Computed values

In₂Sc₆N (Fm3̄m, No. 225), neutral interstitial Kr (Krᵢ), relative to the pure elements, supercell of 36 atoms / AM05 (remark: doubtful: it includes the strain energy of another functional's geometry) / E_f: 5.43 eV
KTO (C2/m, No. 12), neutral missing O atom (v_O) (site 2 of 3), relative to the pure elements, supercell of 30 atoms / hybrid DFT (HSE06) / E_f: 6.57 eV
PtZr₆Ge₂ (P31m, No. 157), neutral missing Zr atom (v_Zr) (11-fold site), relative to the pure elements, supercell of 27 atoms / hybrid DFT (HSE06) (remark: doubtful: it includes the strain energy of another functional's geometry) / E_f: 3.56 eV
LaLiC₂O₆ (C2/c, No. 15), neutral native O interstitial (Oᵢ), relative to the pure elements, supercell of 40 atoms / DFT (r2SCAN) / E_f: 1.74 eV
HgSb₂ (P3̄m1, No. 164), neutral interstitial O (Oᵢ), Sb-rich environment, 27 atoms per supercell / BEEF-vdW (remark: doubtful: it includes the strain energy of another functional's geometry) / E_f: -1.02 eV
Cu₂Zr₂GeSiSb₂ (P4̄m2, No. 115), neutral Cu on the Zr site (Cu_Zr), relative to the pure elements, supercell of 32 atoms / DFT (LDA) (remark: doubtful: it includes the strain energy of another functional's geometry) / E_f: 3.32 eV
Sn₂CuNiPd₄ (Pmmm, No. 47), neutral Pd on the Sn site (Pd_Sn), relative to the pure elements, supercell of 32 atoms / DFT-PBEsol / E_f: 1.17 eV
Ga₂RuHf₆ (P6̄2m, No. 189), neutral missing Hf atom (v_Hf) (14-fold site), relative to the pure elements, supercell of 27 atoms / mBEEF (remark: doubtful: it includes the strain energy of another functional's geometry) / E_f: 3.05 eV
RbKPdBr₄ (Pmmm, #47), neutral K-on-Rb antisite, relative to the pure elements, supercell of 28 atoms / DFT (r2SCAN) / E_f: 0.08 eV
KAgRuF6 (P312), neutral H interstitial, 27-atom cell, from the pure elements / WC (remark: doubtful: it includes the strain energy of another functional's geometry) / E_f: -0.39 eV
Ti₄N₂PSb (P6̄m2, No. 187), neutral missing Sb atom (v_Sb), relative to the pure elements, supercell of 32 atoms / hybrid DFT (HSE06) (remark: doubtful: it includes the strain energy of another functional's geometry) / E_f: 1.18 eV
Zn₃CdMg₂S₆ (Cm, No. 8), neutral Cd on the Mg site (Cd_Mg) (site 2 of 2), relative to the pure elements, supercell of 24 atoms / r2SCAN+SOC / E_f: 1.77 eV
Sn₄Si₄CGe₇ (Pm, No. 6), neutral missing Si atom (v_Si) (site 3 of 4), relative to the pure elements, supercell of 32 atoms / PET-OMAD-S (machine-learned potential) / E_f: 0.99 eV
La₆CN₂O₃ (C2/m, No. 12), neutral missing La atom (v_La) (next to 3 N and 3 O), relative to the pure elements, supercell of 36 atoms / WC (remark: doubtful: it includes the strain energy of another functional's geometry) / E_f: 3.56 eV
Y6Si2AsTe3 (P-1), neutral Y vacancy (next to 3 Si and 3 Te), 36-atom cell, from the pure elements / DFT-PBEsol / E_f: 4.59 eV
Co₃Ru₃Ta₂ (P4mm, No. 99), neutral missing Ru atom (v_Ru) (next to 4 Co, 4 Ru and 4 Ta), relative to the pure elements, supercell of 32 atoms / DFT (r2SCAN) / E_f: 2.41 eV
Zn₄STe₃ (R3m, No. 160), neutral Zn on the Te site (Zn_Te) (site 3 of 3), relative to the pure elements, supercell of 32 atoms / DFT-PBEsol / E_f: 3.30 eV
TlCs₂Cl₅ (I4mm, No. 107), neutral missing Cl atom (v_Cl) (1-fold site), relative to the pure elements, supercell of 32 atoms / DFT (LDA) (remark: doubtful: it includes the strain energy of another functional's geometry) / E_f: 2.03 eV
ZrY₂O₅ (C2/c, No. 15), neutral missing Y atom (v_Y), relative to the pure elements, supercell of 32 atoms / r2SCAN+D3(BJ) / E_f: 14.04 eV
Ge₅Si₂C (Cm, No. 8), neutral missing Ge atom (v_Ge) (site 2 of 5), relative to the pure elements, supercell of 32 atoms / SOGGA11 (remark: doubtful: it includes the strain energy of another functional's geometry) / E_f: 1.57 eV
In₂RbCsO₂ (Cm, No. 8), neutral interstitial H (Hᵢ), relative to the pure elements, supercell of 36 atoms / DFT-PBEsol / E_f: 0.67 eV
Ga₂ZnRhSc₄ (R3̄m, No. 166), neutral missing Zn atom (v_Zn), relative to the pure elements, supercell of 32 atoms / SevenNet-0 (machine-learned potential) / E_f: 1.10 eV
Mo₈W₂Nb (C2/m, No. 12), neutral missing W atom (v_W), relative to the pure elements, supercell of 33 atoms / DFT (r2SCAN) / E_f: 3.60 eV
Ni₂CoV₃Si₃ (P3m1, No. 156), neutral missing Si atom (Va_Si) (site 2 of 3), relative to the pure elements, supercell of 36 atoms / DFT (r2SCAN) (remark: doubtful) / E_f: 2.08 eV
Ra2YMoO6 (Fm-3m), neutral Y-on-Ra antisite, 30-atom cell, from the pure elements / DFT-PBEsol (remark: doubtful: the cell's symmetry or starting geometry may have kept it from a lower structure) / E_f: 1.59 eV
Sb₆STe₈ (Cm, No. 8), neutral Te on the Sb site (Te_Sb) (site 2 of 4), relative to the pure elements, supercell of 30 atoms / BEEF-vdW (remark: doubtful: it includes the strain energy of another functional's geometry) / E_f: 1.02 eV
Au7Ag2 (P-31m), neutral Ar interstitial, 27-atom cell, Au-rich / N12 (remark: doubtful: it includes the strain energy of another functional's geometry) / E_f: 8.49 eV
Ga₃Pt₄Sr₂Sb (P4̄m2, No. 115), neutral missing Pt atom (v_Pt) (site 1 of 3), relative to the pure elements, supercell of 30 atoms / SOGGA (remark: doubtful: it includes the strain energy of another functional's geometry) / E_f: 1.29 eV
La₄Mg₃ (Cmmm, No. 65), neutral missing Mg atom (v_Mg) (site 2 of 2), Mg-rich environment, 28 atoms per supercell / DFT-PBEsol / E_f: 0.96 eV
PbZr₂O₂ (I4/mmm, No. 139), neutral missing Pb atom (v_Pb), relative to the pure elements, supercell of 25 atoms / r2SCAN+rVV10 / E_f: 1.83 eV
Ge₃Si₃N₈ (Cc, No. 9), neutral missing Si atom (v_Si) (site 1 of 3), relative to the pure elements, supercell of 28 atoms / hybrid DFT (HSE06) (remark: doubtful: it includes the strain energy of another functional's geometry) / E_f: 12.53 eV
Sn₂Ge₇C₃ (Cm, No. 8), neutral missing Ge atom (v_Ge) (site 1 of 7), relative to the pure elements, supercell of 48 atoms / r2SCAN+SOC (remark: doubtful: it includes the strain energy of another functional's geometry) / E_f: 1.99 eV